DFT results

bare (0001)-oriented cobalt surface, Cl atom (bonded to 3 Co of the surface) of the adsorbed product of the step TiCl4 → TiCl3* + Cl*, coverage 1.19 per nm² by RPBE ΔSCF on r2SCAN+rVV10 geometries (remark: not checked against measurements; the product may have lower forms) -> ΔBE(Cl 2p3/2) vs. Cl bonded to Ti in TiCl₄(g) (adsorbate-free surface work function Φ added) -2.47 eV
Al₂O₃ (amorphous, bare surface), Cl atom (bonded to Al of the surface) of reacted SiH2Cl2 (split into ClH2Si (on O) and Cl (on Al)), coverage 0.90 per nm² by HSE06 ΔSCF on r2SCAN+rVV10 geometries (remark: not checked against measurements; one small patch, and a learned potential made the glass; other products may be lower) -> Cl 2p3/2 binding energy shift relative to Cl bonded to Si in gas-phase SiH₂Cl₂ -2.10 eV
beta-Si₃N₄ (0001) (clean surface), Cl atom (in Cl2Si; bonded to Si) of the adsorbed product of the step SiCl3* → SiCl2* + Cl* (earlier: Si2Cl6 dissociates at its bond to SiCl3; SiCl3 = trichlorosilyl), coverage 0.67 per nm² by HSE06 ΔSCF on r2SCAN+rVV10 geometries (remark: not checked against measurements; the surface is metastable, as it has a lower form; the product may have lower forms) -> Cl 2p3/2 binding energy shift relative to Cl bonded to Si in gas-phase Si₂Cl₆ -1.14 eV
(100)-oriented Si₀.₅Ge₀.₅ with a bare surface (tilted dimers, p(2×2) superstructure), Cl atom (bonded to Ta; Cl-Ta 2.31 Å; one of 3 alike) of intact adsorbed TaCl5, coverage 0.82 per nm² by HSE06 ΔSCF on r2SCAN+rVV10 geometries (remark: not checked against measurements; one random arrangement of the alloy; partly dissociated, with a bond stretched by over 18%; less sure, as electrons probably drifted into a level that the hole pulls down) -> core-level Cl 2p3/2 binding-energy shift relative to Cl bonded to Ta in gaseous TaCl₅, a mean over 5 such atoms -1.91 eV
clean m-HfO₂(-111), Cl atom (bonded to 2 Hf of the surface) of reacted GeCl4 (split into Cl3Ge (on Hf and O) and Cl (on Hf)), coverage 0.76 per nm² by PBEsol ΔSCF on r2SCAN+rVV10 geometries (remark: not checked against measurements; other products may be lower) -> Cl 2p3/2 binding energy shift relative to Cl bonded to Ge in gas-phase GeCl₄ -2.94 eV
bare (0001)-oriented titanium surface, Cl atom (bonded to 3 Ti of the surface; one of 2 alike) of reacted HfCl4 (split into Cl2Hf (on Ti) and 2 × Cl (on Ti)), coverage 0.84 per nm² by r2SCAN ΔSCF on r2SCAN+rVV10 geometries (remark: not checked against measurements; other products may be lower) -> ΔBE(Cl 2p3/2) vs. Cl bonded to Hf in HfCl₄(g) (adsorbate-free surface work function Φ added) -1.95 eV, Cl 2p3/2 BE shift, initial-state part (adsorbate-free surface WF added, reference: Cl bonded to Hf in gas-phase HfCl₄) 0.78 eV, Cl 2p3/2 BE shift due to final-state effects, referenced to Cl bound to Hf in HfCl₄ vapor (WF of the adsorbate-free surface added to the BE) -2.73 eV
W(110)-(2×1)-O (θ = 1/2, 3-fold hollow sites), Cl atom (in ClMoO2; bonded to Mo) of reacted MoO2Cl2 (split into ClMoO2 (on W) and Cl (on W)), coverage 0.88 per nm² by RPBE ΔSCF on r2SCAN+rVV10 geometries (remark: not checked against measurements; other products may be lower) -> ΔBE(Cl 2p3/2) vs. Cl bonded to Mo in MoO₂Cl₂(g) (adsorbate-free surface work function Φ added) -3.10 eV
bare (111)-oriented copper surface, Cl atom (bonded to In, and to Cu of the surface; one of 3 alike) of intact adsorbed InCl3, coverage 1.14 per nm² by r2SCAN ΔSCF on r2SCAN+rVV10 geometries (remark: not checked against measurements; at best metastable, as a reacted form is lower) -> ΔBE(Cl 2p3/2) vs. Cl bonded to In in InCl₃(g) (adsorbate-free surface work function Φ added) -3.24 eV, Cl 2p3/2 BE shift, initial-state part (adsorbate-free surface WF added, reference: Cl bonded to In in gas-phase InCl₃) -0.44 eV, Cl 2p3/2 BE shift due to final-state effects, referenced to Cl bound to In in InCl₃ vapor (WF of the adsorbate-free surface added to the BE) -2.80 eV
InGaZnO₄ (amorphous, bare surface), Cl atom (bonded to Ta; Cl-Ta 2.32 Å) of intact adsorbed TaCl5, coverage 0.86 per nm² by r2SCAN ΔSCF on r2SCAN+rVV10 geometries (remark: not checked against measurements; one small patch, and a learned potential made the glass; partly dissociated, with a bond stretched by over 18%; a bond of the surface opens) -> core-level Cl 2p3/2 binding-energy shift relative to Cl bonded to Ta in gaseous TaCl₅, a mean over 5 such atoms -1.45 eV, initial-state contribution to the Cl 2p3/2 core-level shift relative to Cl bonded to Ta in gaseous TaCl₅, a mean over 5 such atoms -0.57 eV, ΔBE_final(Cl 2p3/2) vs. Cl bonded to Ta in gas-phase TaCl₅, averaged over 5 atoms of this kind -0.88 eV
bare (111)-oriented platinum surface, Cl atom (bonded to Hf) of intact adsorbed HfCl4, coverage 0.94 per nm² by PBEsol ΔSCF on r2SCAN+rVV10 geometries (remark: not checked against measurements; a charge-transfer final state, so the main line may lie higher) -> ΔBE(Cl 2p3/2) vs. Cl bonded to Hf in HfCl₄(g) (adsorbate-free surface work function Φ added) -2.22 eV
hydroxylated wurtzite ZnO(0001), with 5.6 bridging OH per nm², Cl atom (bonded to Si; accepting an H bond from O) of intact adsorbed SiHCl3, coverage 0.92 per nm² by HSE06 ΔSCF on r2SCAN+rVV10 geometries (remark: not checked against measurements; the slab has an unscreened polarization field; at best metastable, as a reacted form is lower; a bond of the surface opens) -> Cl 2p3/2 binding energy shift relative to Cl bonded to Si in gas-phase SiHCl₃ -4.44 eV
OH-covered β-Ga₂O₃(010) (terminal hydroxyl density 5.8 nm⁻², bridging hydroxyl density 5.8 nm⁻²), Cl atom (bonded to Ga of the surface; accepting 3 H bonds from O) of reacted HCl (split into Cl (on Ga) and H (on O)), coverage 0.73 per nm² by r2SCAN ΔSCF on r2SCAN+rVV10 geometries (remark: not checked against measurements; other products may be lower) -> Cl 2p3/2 binding energy shift relative to Cl bonded to H in gas-phase HCl -4.03 eV, initial-state term of ΔE_B(Cl 2p3/2) relative to Cl attached to H in HCl gas -1.47 eV, Cl 2p3/2 BE shift due to final-state effects, referenced to Cl bound to H in HCl vapor -2.56 eV